Simulation summary

cesium hexafluoronickelate(IV) (Fm-3m, no. 225) by r2SCAN+U → CBM effective mass 9.90 m₀
monoclinic praseodymium scandium borate by DFT (r2SCAN) → mean Bader charge on praseodymium atoms 2.32 e, mean Bader charge on scandium atoms 2.18 e, mean Bader charge on boron atoms 2.42 e, mean Bader charge on oxygen atoms -1.55 e
ordered TaTe0.5S1.5 (Imm2, no. 44) by r2SCAN+rVV10 → tantalum 5d density of states at the Fermi energy per eV per tantalum atom 1.29, tellurium 5s density of states at the Fermi energy per eV per tellurium atom 0.014, tellurium 5p density of states at the Fermi energy per eV per tellurium atom 0.38, sulfur 3p density of states at the Fermi energy per eV per sulfur atom 0.18
Ce2PmHoN4 (cerium promethium holmium nitride) (P2/m, no. 10) by hybrid DFT (HSE06) (remark: 4f moments left out) → magnitude of the largest Ce magnetic moment within atomic spheres 0.89 μ_B
La2Ni3PtP4 (P-4m2) by DFT (r2SCAN) → CIELAB lightness L* 73, colour parameter a* 3, CIE 1976 b* coordinate 2, colour coordinate C* (CIELAB) 3
Na3CeHo2S6 (sodium cerium holmium sulfide) (C2/m, no. 12) by DFT (r2SCAN) → electron effective mass along [010] 0.77 m₀, conduction-band effective mass 6° off the bc-plane normal 0.79 m₀, me* (6° from [001]) 0.85 m₀
Y2(CN2)NI (Cmmm) by DFT (r2SCAN) → energy separation ΔE to the next valence band 0.48 eV
Y-Rh-Cu compound YRh3Cu2 (P6/mmm, no. 191) by DFT (r2SCAN) → ε1 at 633 nm -13, imaginary part of the relative permittivity at 633 nm 25
MnInCr4S8 (manganese indium chromium sulfide) (F-43m, no. 216) by DFT (r2SCAN) → Mn 3d PDOS per atom integrated over occupied states 5.3, centroid of the occupied Mn 3d PDOS (EF = 0) -3.74 eV, In 5s PDOS per atom integrated over occupied states 1.0, centroid of the occupied In 5s PDOS (EF = 0) -8.05 eV, In 5p PDOS per atom integrated over occupied states 1.5, Cr 3d PDOS per atom integrated over occupied states 4.7
K2CaHgBr6 (R3) by r2SCAN+rVV10 → electron effective mass mn* (density of states) 0.60 m₀, effective density of states in the conduction band at room temperature 1.2e+19 cm^-3, CB1–CB2 separation 2.79 eV, hole effective mass mh* 1.9 m₀, hole density-of-states effective mass 4.8 m₀, VB effective density of states at room temperature 2.6e+20 cm^-3
MgPd2Zn2 (C2/m) by DFT (r2SCAN) → elastic constant C44 12.3 GPa, elastic constant C55 22.9 GPa, elastic constant C66 58.4 GPa, elastic constant C15 37.5 GPa, elastic constant C25 -22.1 GPa, elastic constant C35 -4.1 GPa
Ni-Rh-Ir compound NiRhIr2 (C2/m, no. 12) by DFT (r2SCAN) → unscreened Drude plasma frequency ħω_p 6.68 eV, minimum Drude plasma frequency over polarization directions 5.20 eV, −ε1/ε2 at 633 nm 0.81, αs (opaque sample) 21 %, luminous transmittance T_lum for a 10 nm thin film 11 %, width of the hyperbolic region 0.00 eV
KTmGeCl6 (P312) by r2SCAN+rVV10 → hole effective mass mh* in the (001) plane 9.6 m₀, hole effective mass along c 7.2 m₀
SrZr4N6 (strontium zirconium nitride) (Cmcm, no. 63) by DFT (r2SCAN) → m*h,a 0.67 m₀, hole effective mass along [010] 2.2 m₀, hole effective mass along c 7.9 m₀
Y6CSe2S3 (C2/m, no. 12) by DFT (r2SCAN) → elastic constant C44 93.4 GPa, elastic constant C55 45.8 GPa, elastic constant C66 45.4 GPa, elastic constant C15 8.1 GPa, elastic constant C25 -10.0 GPa, elastic constant C35 -8.5 GPa
NaLa3SiS7 (P6_3, no. 173) by DFT (r2SCAN) → energy above hull (E_hull) 0.0 meV atom⁻¹, energy of cohesion 5.18 eV/atom, density 4.16 g/cm³
BaCdO2 (barium cadmium oxide) (Pnma, no. 62) by DFT (r2SCAN) → electric field gradient Vzz at Ba 6.45 ×10²¹ V/m², asymmetry parameter of the electric field gradient at Ba 0.09, Ba NQCC (absolute value) 36.8 MHz, highest-frequency Ba NQR line 18.4 MHz, electric field gradient Vzz at Cd -4.05 ×10²¹ V/m², asymmetry parameter of the electric field gradient at Cd 0.09
Cs2Pd2RhS4 (cesium palladium rhodium sulfide) (Fmmm, no. 69) by r2SCAN+rVV10 → net magnetization 0.050 T
Cr2O2BrF (Pmm2, no. 25) by hybrid DFT (HSE06) → magnitude of the largest Cr magnetic moment within atomic spheres 2.50 μ_B
CsH2TeCl8 (P-1, no. 2) by r2SCAN+rVV10 → bulk resistivity times mean free path along the axis where the product is largest 419 ×10⁻¹⁶ Ω m²
Ti-Pd-Pt compound Ti5Pd4Pt (P4/mmm, no. 123) by DFT (r2SCAN) → Ti spin moment magnitude (with SOC) 0.63 μ_B
Cs2AgF8 (cesium silver fluoride) (C2/m, no. 12) by DFT (r2SCAN) → hole effective mass along [010] 1.6 m₀, hole effective mass along c 2.8 m₀
Ni-Pd-Al compound NiPd5Al6 (Immm, no. 71) by DFT (r2SCAN) → Ni–Al nearest-neighbor distance 2.55 Å, Pd–Al nearest-neighbor distance 2.59 Å
Sr-In compound SrIn5 (P6/mmm, no. 191) by DFT (r2SCAN) → mean Bader atomic volume of strontium 20.9 Å3, mean Bader atomic volume of indium 29.1 Å3